1. AuAg5La4 (space group Amm2, #38): GGA-PBEsol calculated band gap 0.0 eV
2. P2TeSe8 (space group C2/m, #12): HSE06+D3 density 3.957 g/cm³, mean distance to the nearest neighbour 2.249 Å, lattice constant a 10.07 Å, lattice constant b 11.32 Å, lattice constant c 6.318 Å, β of the conventional cell 107.0 °
3. Ir4MnNd2As3 (space group P-4m2, #115): HSE calculated band gap 0.0 eV
4. NiIrMo2Si2 (space group F-43m, #216): GGA-PBEsol volume 15 Å³ per atom
5. Sn2InFe3 (space group P6/mmm, #191), at 12 GPa: GGA-PBEsol calculated band gap 0.0 eV
6. La2STeH2 (space group P-3m1, #164): WC mean electron effective mass 0.35 electron masses
7. CaLaRu4Ge4 (space group P4/mmm): optB86b-vdW+SOC density of states within about 0.2 eV of the Fermi level 0.505 states/eV per atom
8. Li4RuO4 (space group I4/m): GGA-PBEsol elastic constant C13 66.89 GPa, elastic constant C33 73.54 GPa, elastic constant C44 28.32 GPa, largest spin moment on one atom 1.548 μB, Poisson's ratio (Hill average) 0.330, longitudinal speed of sound in a polycrystal 5.718 km/s
9. ZnSnMg2O4 (space group P2/m, #10), at 16 GPa: BLYP+D3 mean electron effective mass 0.45 electron masses
10. Al2GaYN4 (space group C2/m, #12): SevenNet-0 (machine-learned potential) volume 11 Å³ per atom
11. TiCaP2O8 (space group C2/m, #12): RPA@r²SCAN formation energy -2.9 eV per atom
12. V4Ti (space group Fmmm, #69), lattice parameters set to TiNb4 values: GGA-PBEsol calculated band gap 0.0 eV
13. HfRh6Au2 (space group Immm): SOGGA formation energy -0.2 eV per atom
14. Sc3Te2Se2 (space group C2/m, #12): GGA-PBEsol volume 24 Å³ per atom
15. YGeTaO6 (space group P312), -3% biaxial strain in the (0001) plane, other dimensions held: mBJ mean electron effective mass 1.20 electron masses
16. In3CuAs2S2 (space group P-4m2, #115): PET-MAD-S 1.6 (machine-learned potential) shear modulus (Hill average) 26.93 GPa, Young's modulus (Hill average) 70.29 GPa, elastic constant C11 106.9 GPa, elastic constant C12 24.24 GPa, elastic constant C13 50.05 GPa, elastic constant C33 78.46 GPa
17. FeTe5 (space group Cmmm, #65): SevenNet-0 (machine-learned potential) (remark: doubtful: it relaxed to a cell whose proportions differ from the given one's by over 8%; without LO-TO splitting) highest zone-center phonon frequency 212 cm⁻¹
18. RuMn3Ti4 (space group Pmmm, #47): PBEsol+DMFT largest lasting moment of a d shell in the paramagnet 0.485 μB, largest instantaneous moment of a d shell 1.987 μB, mass enhancement of the quasiparticles 1.399
19. Sr2MgIn3 (space group Cm): GAM density of states within about 0.2 eV of the Fermi level 0.544 states/eV per atom
20. PdTa4 (space group Fmmm, #69): MACE-MPA-0 (machine-learned potential) shear modulus (Hill average) 55.04 GPa, Young's modulus (Hill average) 151.2 GPa, Poisson's ratio (Hill average) 0.373, longitudinal speed of sound in a polycrystal 4.167 km/s, transverse speed of sound in a polycrystal 1.872 km/s, elastic Debye temperature 241.9 K
21. cobalt phosphosulfide (CoPS) (space group Pca2_1, #29): PET-OMat-S (machine-learned potential) volume 13 Å³ per atom
22. Ni3Co4Ir (space group C2/m, #12): SevenNet-l3i5 (machine-learned potential) (remark: without LO-TO splitting) highest zone-center phonon frequency 329 cm⁻¹
23. Pb2Sn7Si5 (space group R3m, #160): BEEF-vdW (remark: doubtful: it includes the strain energy of another functional's geometry) formation energy 0.3 eV per atom
24. Sn2C3Si3 (space group Amm2, #38): SCAN+rVV10 density of states within about 0.2 eV of the Fermi level 0.315 states/eV per atom